Q: What does DFT (PBEsol) give for germanium-site boron (B_{Ge}) in Na2GeO3 (Cmc21) (1/6 substitution)?
A: The net spin moment of the cell is 1 μB and the largest spin moment on one atom is 0.320 μB.

Task: estimate the DFT (r2SCAN) result for a NaAgO(110) slab (F-43m) (film 4.0 angstroms in thickness).
Answer: electron affinity 3.88 eV

Task: estimate the DFT (PBEsol) result for RuCoNiAl (F-43m).
Answer: lowest optical phonon at the zone centre (negative if imaginary) 208.1 cm⁻¹

Q: What does DFT (PBEsol) give for selenium-site chlorine (Cl_{Se}) (next to 4 Cd and 2 Mg) in Mg2SnCdSe4 (P4/mmm) (12.5% Cl doping)?
A: The lattice constant a is 4.024 Å, the lattice constant c is 11.27 Å, the mean distance from the doped site to its 6 nearest neighbours is 2.861 Å and the change in volume per atom is 0.921 %.

Task: estimate the DFT-LDA result for a neutral As interstitial in Al4P3As (R3m) (48-atom cell).
Answer: net spin moment of the cell 1 μB and largest spin moment on one atom 0.515 μB

Task: estimate the DFT (PBEsol) result for a neutral arsenic-on-gallium antisite defect (As_{Ga}) (site 2 of 8) in Ga8P3As3Sb2 (Pm) (32-atom simulation cell, with respect to the elemental phases) (remark: doubtful).
Answer: formation energy 1.76 eV

Task: estimate the PBE+D3(BJ) result for ordered MoSe1.5Te0.5 (P-3m1).
Answer: lattice constant a 3.332 Å and lattice constant c 25.96 Å

Task: estimate the PW91 result for a wurtzite SnC(10-10) slab (9.2 Å film with H-terminated surfaces).
Answer: electron affinity 2.34 eV

Task: estimate the SevenNet-0 (machine-learned potential) result for LaGaSe3 (R3c).
Answer: formation energy -1.19 eV per atom

Task: estimate the DFT (PBEsol) result for a (11-20) film of AlSb (about 11 Å thick, with P for the outermost Sb).
Answer: calculated smallest direct gap 1.362 eV

Q: What does PBE+D3(BJ) give for a neutral selenium vacancy (V_{Se}) (site 5 of 6) in TiMoSSe3 (P3m1) (36-atom simulation cell, with respect to the elemental phases)?
A: The formation energy is 3.26 eV.

Q: What does DFT-LDA give for PdAsP (Cc)?
A: The formation energy is -0.38 eV per atom.

Q: What does PET-MAD-S 1.6 (machine-learned potential) give for ordered Ta0.5Nb0.5N (Imm2)?
A: The bulk modulus is 274 GPa.

Task: estimate the MACE-MPA-0 (machine-learned potential) result for Na10In2Se3S5 (P1).
Answer: formation energy -1.02 eV per atom

Q: What does DFT (r2SCAN) give for an ordered AlP0.5As0.5(11-20) slab (R3m) (film 9.9 angstroms in thickness)?
A: The electron affinity is 4.62 eV.

Q: What does LDA+SOC give for a 2H-Ag(0001) slab (film 14.4 angstroms in thickness)?
A: The calculated band gap is 0.00 eV.
In the lab, bulk Ag (Fm-3m) shows a band gap of 0 eV (a metal, no gap).